DFT results

DD-RSH-CAM run on Bi3TaO7 (P-1), W on Ta's site, site 1b at 0 0 0.5 finished: transition level ε(0/+1) measured from the VBM = 2.84 eV, donor ionization energy (0/+1) = 1.46 eV
HSE06 run on alpha-SnO (P4/nmm), F on O's site next to Ga on Sn's site finished: transition level ε(0/+2) measured from the VBM = 0.21 eV, transition level ε(0/+2) measured down from the CBM = 0.40 eV
r²SCAN with HSE06 band edges run on Sc3GaO6 (R-3), Cl on O's site, site 18f at 0.03 0.21 0.4 finished: transition level ε(-1/+1) measured from the VBM = 5.21 eV, transition level ε(-1/+1) measured down from the CBM = 1.05 eV
r²SCAN with HSE06 band edges run on BaSiN2 (Cmce), Si on N's site, site 8f at 0 0.1 0.42 (remark: further charges may be stable) finished: transition level ε(+1/+3) measured from the VBM = 0.98 eV, transition level ε(+1/+3) measured down from the CBM = 3.15 eV, transition level ε(0/+1) measured from the VBM = 0.99 eV, donor ionization energy (0/+1) = 3.13 eV, acceptor ionization energy (-1/0) = 2.09 eV, transition level ε(-1/0) measured down from the CBM = 2.03 eV
HSE06 run on Lu2WO6 (P2/c), hydrogen interstitial finished: transition level ε(0/+1) measured from the VBM = 3.84 eV, donor ionization energy (0/+1) = 0.87 eV, acceptor ionization energy (-1/0) = 4.34 eV, transition level ε(-1/0) measured down from the CBM = 0.37 eV
r²SCAN with HSE06 band edges run on YSc5N6 (C2/m), sulfur incorporated on the nitrogen sublattice, Wyckoff position 4i (0.26, 0, 0.74) (remark: further charges may be stable) finished: transition level ε(0/+1) measured from the VBM = 0.95 eV, donor ionization energy (0/+1) = 0.00 eV
DD-RSH-CAM run on Li8N2Te (I41md), vanadium incorporated on the lithium sublattice, at (0, 0.15, 0.18) on the 8b Wyckoff position finished: transition level ε(+3/+4) measured from the VBM = 0.33 eV, transition level ε(+3/+4) measured down from the CBM = 3.66 eV, transition level ε(+2/+3) measured from the VBM = 0.94 eV, transition level ε(+2/+3) measured down from the CBM = 3.04 eV, transition level ε(+1/+2) measured from the VBM = 2.26 eV, transition level ε(+1/+2) measured down from the CBM = 1.72 eV
r²SCAN+rVV10 with HSE06 band edges run on MgHgCd2S4 (I-42m), vacant mercury site (remark: further charges may be stable) finished: transition level ε(+2/+4) measured from the VBM = 0.01 eV, transition level ε(+2/+4) measured down from the CBM = 2.20 eV, transition level ε(-2/-1) measured from the VBM = 1.23 eV, transition level ε(-2/-1) measured down from the CBM = 0.98 eV
DD-RSH-CAM run on LaAgOTe (P4/nmm), vacant oxygen site (remark: further charges may be stable) finished: transition level ε(+1/+2) measured from the VBM = 0.68 eV, transition level ε(+1/+2) measured down from the CBM = 2.01 eV, transition level ε(0/+1) measured from the VBM = 1.65 eV, donor ionization energy (0/+1) = 1.04 eV
HSE06 run on wurtzite GaN (P63mc), pair made of carbon incorporated on the gallium sublattice and lithium incorporated on the gallium sublattice (remark: the host may rearrange around C_Ga–Li_Ga(+2)) finished: transition level ε(+1/+2) measured from the VBM = 0.24 eV, transition level ε(+1/+2) measured down from the CBM = 2.96 eV
HSE06 run on BaYAgSe3 (Cmcm), potassium incorporated on the barium sublattice finished: acceptor ionization energy (-1/0) = 0.03 eV, transition level ε(-1/0) measured down from the CBM = 2.04 eV
DD-RSH-CAM run on YMgAlSe4 (Imma), nitrogen incorporated on the selenium sublattice, site multiplicity 8, Wyckoff letter h, frac. coords 0 0.01 0.75 (remark: further charges may be stable) finished: acceptor ionization energy (-1/0) = 0.41 eV, transition level ε(-1/0) measured down from the CBM = 1.35 eV
r²SCAN with HSE06 band edges run on Y2(CN2)3 (C2/m), oxygen incorporated on the nitrogen sublattice, Wyckoff position 4i (0.01, 0, 0.24) finished: transition level ε(-1/+1) measured from the VBM = 2.91 eV, transition level ε(-1/+1) measured down from the CBM = 0.66 eV
HSE06 run on Ag2O3 (Fdd2), O vacancy, site 16b at 0.02 0.33 0.12 finished: transition level ε(+1/+2) measured from the VBM = 0.72 eV, transition level ε(+1/+2) measured down from the CBM = 1.03 eV
r2SCAN run on sinoite (Si2N2O), pair made of aluminum incorporated on the silicon sublattice and a vacant oxygen site finished: transition level ε(-1/+1) measured from the VBM = 1.44 eV
r²SCAN+rVV10 with HSE06 band edges run on La3CuSiSe7 (P63), Cr on Cu's site finished: transition level ε(+1/+2) measured from the VBM = 0.96 eV, transition level ε(+1/+2) measured down from the CBM = 1.31 eV, transition level ε(0/+1) measured from the VBM = 1.36 eV, donor ionization energy (0/+1) = 0.92 eV
r²SCAN with HSE06 band edges run on La2GaN3 (C2/c), antisite gallium on the nitrogen sublattice, site multiplicity 4, Wyckoff letter e, coordinates 0 0.99 0.25 (remark: further charges may be stable) finished: acceptor ionization energy (-1/0) = 1.77 eV, transition level ε(-1/0) measured down from the CBM = 0.85 eV, transition level ε(-2/-1) measured from the VBM = 2.34 eV, transition level ε(-2/-1) measured down from the CBM = 0.29 eV
r²SCAN with HSE06 band edges run on Ru3Al2Si3 (P-1), V on Ru's site, site 2i at 0.04 0.29 0.42 (remark: further charges may be stable) finished: transition level ε(-3/-2) measured from the VBM = 0.32 eV, transition level ε(-3/-2) measured down from the CBM = 0.28 eV
PBE0 run on bixbyite Y2O3, pair made of silicon incorporated on the yttrium sublattice and the hydrogen interstitial (remark: Si_Y–H_i(-2) has rearranged away from the named sites) finished: transition level ε(-2/0) measured from the VBM = 5.27 eV
r²SCAN with HSE06 band edges run on alpha-ZnP2O6, hydrogen interstitial finished: transition level ε(-1/+1) measured from the VBM = 4.72 eV, transition level ε(-1/+1) measured down from the CBM = 2.36 eV
r2SCAN run on α-quartz SiO2 (P3221), pair made of carbon incorporated on the oxygen sublattice and magnesium incorporated on the silicon sublattice (remark: C_O–Mg_Si(-3) may not be converged; C_O–Mg_Si(-4) may not be converged) finished: transition level ε(-4/-3) measured from the VBM = 6.84 eV
r²SCAN with HSE06 band edges run on Ga2SiSe (I-42d), hydrogen interstitial finished: transition level ε(-1/+1) measured from the VBM = 1.05 eV, transition level ε(-1/+1) measured down from the CBM = 0.71 eV
DD-RSH-CAM run on Al2Se3 (Cc), titanium incorporated on the aluminum sublattice, Wyckoff position 4a (0, 0.07, 0) finished: transition level ε(0/+1) measured from the VBM = 0.18 eV, donor ionization energy (0/+1) = 3.31 eV, acceptor ionization energy (-1/0) = 2.25 eV, transition level ε(-1/0) measured down from the CBM = 1.25 eV
DD-RSH-CAM run on Ca3Al2As4 (C2/c), Si on Al's site finished: transition level ε(0/+1) measured from the VBM = 1.48 eV, donor ionization energy (0/+1) = 0.39 eV, acceptor ionization energy (-1/0) = 1.53 eV, transition level ε(-1/0) measured down from the CBM = 0.34 eV
r²SCAN with HSE06 band edges run on NaPO3NH3 (P63), O vacancy (remark: further charges may be stable) finished: transition level ε(0/+1) measured from the VBM = 2.32 eV, donor ionization energy (0/+1) = 4.74 eV
r2SCAN run on corundum (Al2O3), pair made of yttrium incorporated on the aluminum sublattice and a vacant aluminum site (remark: the host may rearrange around Y_Al–v_Al(+3); Y_Al–v_Al(+2) can rearrange into a lower defect; the host may rearrange around Y_Al–v_Al(+2); Y_Al–v_Al can rearrange into a lower defect) finished: transition level ε(+2/+3) measured from the VBM = -0.56 eV
HSE06 run on In6WO12 (R-3), antisite tungsten on the indium sublattice (remark: further charges may be stable) finished: transition level ε(+2/+3) measured from the VBM = 2.94 eV, transition level ε(+2/+3) measured down from the CBM = 0.82 eV
r²SCAN with HSE06 band edges run on Sr2In2O5 (C2/m), vacant strontium site (remark: further charges may be stable) finished: transition level ε(0/+2) measured from the VBM = 0.38 eV, transition level ε(0/+2) measured down from the CBM = 2.65 eV, transition level ε(-2/-1) measured from the VBM = 1.25 eV, transition level ε(-2/-1) measured down from the CBM = 1.78 eV
HSE06 run on Cu2HgSnSeS3 (Cm), aluminum incorporated on the tin sublattice finished: acceptor ionization energy (-1/0) = 0.05 eV, transition level ε(-1/0) measured down from the CBM = 0.57 eV
r²SCAN+rVV10 with HSE06 band edges run on In2Se3 (Imm2), Mg on In's site (remark: further charges may be stable) finished: acceptor ionization energy (-1/0) = 0.52 eV, transition level ε(-1/0) measured down from the CBM = 0.61 eV
r²SCAN with HSE06 band edges run on AgCuAl2Se4 (I-42m), vacant silver site finished: acceptor ionization energy (-1/0) = 0.14 eV, transition level ε(-1/0) measured down from the CBM = 1.60 eV
DD-RSH-CAM run on ordered ZnSe0.8S0.2 (R3m), vacant selenium site, Wyckoff position 3a (0, 0, 0.95) finished: transition level ε(0/+2) measured from the VBM = 1.52 eV, transition level ε(0/+2) measured down from the CBM = 1.55 eV, acceptor ionization energy (-1/0) = 2.88 eV, transition level ε(-1/0) measured down from the CBM = 0.19 eV, transition level ε(-2/-1) measured from the VBM = 2.97 eV, transition level ε(-2/-1) measured down from the CBM = 0.11 eV